First-principles data

At the r²SCAN on HSE06 geometries level, substitutional Mg adjacent to substitutional Si in C (carbon) (space group Fd-3m) (charge -1, spin 1/2, about Cs symmetry, nucleus: C with 3 C at 1.45 to 1.53 Å and 1 Mg at 1.83 Å, 2.3 Å from the atom with the most spin) (remark: in a test radical the isotropic part was over 25% off the all-electron value) shows an isotropic ¹³C hyperfine coupling a of 129 MHz and an axial ¹³C hyperfine coupling b (A∥ = a + 2b) of 36.0 MHz.
At the PBEsol on HSE06 geometries level, Ge incorporated on the Si sublattice adjacent to vanadium incorporated on the Si sublattice in 4H-silicon carbide (4H polytype, charge 0, spin 1/2, on the hexagonal site of Si and the quasi-cubic site of Si, about Cs symmetry, nucleus: C with 3 Si at 1.86 to 1.89 Å and 1 V at 1.95 Å, 1.95 Å from the atom with the most spin) shows an isotropic ¹³C hyperfine coupling a of -14.1 MHz, an axial ¹³C hyperfine coupling b (A∥ = a + 2b) of -0.93 MHz and a net spin on the atom (in its Voronoi cell) of -0.005 electrons.